Calculated properties

RPBE//rev-vdW-DF2 gives an adlayer of iPr-dad on Co(0001) (1.33 nm² cell, iPr-dad: 1,4-diisopropyl-1,4-diazabutadiene) (remark: not checked against measurements) a mean adsorption energy per adsorbate (negative if bound) (0.8 per nm²) of 0.00 eV, a mean adsorption energy per adsorbate (negative if bound) (1.5 per nm²) of 0.29 eV and a mean adsorption energy per adsorbate (negative if bound) (2.3 per nm²) of 1.33 eV.
rev-vdW-DF2 predicts that NO* on Al/Co-terminated CoAl(110) (lateral cell area: 0.91 nm²) (remark: not checked against measurements) has a mean adsorption energy per adsorbate (negative if bound) (15.4 per nm²) of -1.74 eV and a mean adsorption energy per adsorbate (negative if bound) (17.6 per nm²) of -1.48 eV.
rev-vdW-DF2 gives CO-covered Si-terminated tetragonal WSi2(112) (lateral cell area: 1.24 nm²) (remark: not checked against measurements; the surface itself rearranges; at best metastable in rev-vdW-DF2; lies above a mixture of thinner and denser layers in rev-vdW-DF2) a mean adsorption energy per adsorbate (negative if bound) (9.6 per nm²) of -0.67 eV.
rev-vdW-DF2 gives an adlayer of CH2CHCHCH2 on Ru(10-15) (1.35 nm² cell) (remark: at best metastable in rev-vdW-DF2; a forced packing, past saturation) a mean adsorption energy per adsorbate (negative if bound) (5.2 per nm²) of -1.22 eV.
optB88-vdW//rev-vdW-DF2 gives C6H6-covered Si-terminated tetragonal MoSi2(112) (lateral cell area: 1.24 nm²) (remark: not checked against measurements) a mean adsorption energy per adsorbate (negative if bound) (0.8 per nm²) of -0.87 eV and a mean adsorption energy per adsorbate (negative if bound) (1.6 per nm²) of -0.77 eV.
RPBE//rev-vdW-DF2 gives NH3 adsorbed on Cu(111) (lateral cell area: 0.9 nm²) a mean adsorption energy per adsorbate (negative if bound) (1.1 per nm²) of -0.22 eV, a mean adsorption energy per adsorbate (negative if bound) (2.2 per nm²) of -0.13 eV, a mean adsorption energy per adsorbate (negative if bound) (3.3 per nm²) of -0.06 eV, a mean adsorption energy per adsorbate (negative if bound) (4.4 per nm²) of -0.01 eV and a mean adsorption energy per adsorbate (negative if bound) (6.7 per nm²) of 0.19 eV.
r2SCAN+rVV10//rev-vdW-DF2 predicts that an adlayer of C6H6 on Si-terminated C54-TiSi2(111) (1.82 nm² cell) (remark: not checked against measurements; at best metastable in rev-vdW-DF2; lies above a mixture of thinner and denser layers in rev-vdW-DF2) has a mean adsorption energy per adsorbate (negative if bound) (2.8 per nm²) of -0.24 eV.
rev-vdW-DF2 gives NO-covered Si-terminated ZrSi2(021) (c < a < b setting) (lateral cell area: 0.92 nm²) (remark: not checked against measurements; the surface itself rearranges) a mean adsorption energy per adsorbate (negative if bound) (1.1 per nm²) of -2.88 eV, a mean adsorption energy per adsorbate (negative if bound) (8.7 per nm²) of -2.52 eV and a mean adsorption energy per adsorbate (negative if bound) (9.8 per nm²) of -2.42 eV.
optB88-vdW//rev-vdW-DF2 predicts that an adlayer of NO on Pt(111) (1.29 nm² cell) (remark: a forced packing, past saturation) has a mean adsorption energy per adsorbate (negative if bound) (13.2 per nm²) of -1.22 eV and a mean adsorption energy per adsorbate (negative if bound) (14.8 per nm²) of -0.89 eV.
optB88-vdW//rev-vdW-DF2 gives CH3* on Al/Ni-terminated NiAl(110) (lateral cell area: 0.94 nm²) (remark: not checked against measurements; a forced packing, past saturation) a mean adsorption energy per adsorbate (negative if bound) (11.7 per nm²) of -1.30 eV.
optB88-vdW//rev-vdW-DF2 gives CH3 adsorbed on Mo(110) (lateral cell area: 1.12 nm²) (remark: at best metastable in rev-vdW-DF2; a forced packing, past saturation) a mean adsorption energy per adsorbate (negative if bound) (12.5 per nm²) of -1.49 eV.
r2SCAN+rVV10//rev-vdW-DF2 gives CO adsorbed on Rh(211) (lateral cell area: 1.07 nm²) (remark: at best metastable in rev-vdW-DF2; a forced packing, past saturation; may be far too high, as forms that rebuild the surface were set aside; the slab's lower magnetic state isn't used) a mean adsorption energy per adsorbate (negative if bound) (17.8 per nm²) of -1.19 eV.
r2SCAN+rVV10//rev-vdW-DF2 predicts that an adlayer of NO on Co/Si-terminated CoSi2(110) (1.21 nm² cell) (remark: not checked against measurements; the surface itself rearranges; at best metastable in rev-vdW-DF2; a forced packing, past saturation) has a mean adsorption energy per adsorbate (negative if bound) (13.2 per nm²) of -1.39 eV.
rev-vdW-DF2 predicts that an adlayer of tmeda on Ni/Si-terminated NiSi(010) (axes b < a < c) (1.73 nm² cell, tmeda: tetramethylethylenediamine) (remark: not checked against measurements) has a mean adsorption energy per adsorbate (negative if bound) (0.6 per nm²) of -2.01 eV, a mean adsorption energy per adsorbate (negative if bound) (1.2 per nm²) of -1.67 eV, a mean adsorption energy per adsorbate (negative if bound) (1.7 per nm²) of -1.41 eV and a mean adsorption energy per adsorbate (negative if bound) (2.3 per nm²) of -1.13 eV.
r2SCAN+rVV10//rev-vdW-DF2 gives IrSi(011) (Si termination, axes b < a < c) with a PF3 adlayer (lateral cell area: 1.57 nm²) (remark: not checked against measurements) a mean adsorption energy per adsorbate (negative if bound) (0.6 per nm²) of -1.70 eV, a mean adsorption energy per adsorbate (negative if bound) (1.3 per nm²) of -1.69 eV, a mean adsorption energy per adsorbate (negative if bound) (1.9 per nm²) of -1.68 eV, a mean adsorption energy per adsorbate (negative if bound) (2.5 per nm²) of -1.69 eV, a mean adsorption energy per adsorbate (negative if bound) (3.2 per nm²) of -1.61 eV and a mean adsorption energy per adsorbate (negative if bound) (3.8 per nm²) of -1.57 eV.
rev-vdW-DF2 predicts that an adlayer of C2H4 on Ir(211) (1.09 nm² cell) has a mean adsorption energy per adsorbate (negative if bound) (0.9 per nm²) of -2.01 eV, a mean adsorption energy per adsorbate (negative if bound) (1.8 per nm²) of -2.01 eV, a mean adsorption energy per adsorbate (negative if bound) (2.7 per nm²) of -2.01 eV, a mean adsorption energy per adsorbate (negative if bound) (3.7 per nm²) of -1.85 eV, a mean adsorption energy per adsorbate (negative if bound) (5.5 per nm²) of -1.52 eV and a mean adsorption energy per adsorbate (negative if bound) (6.4 per nm²) of -1.29 eV.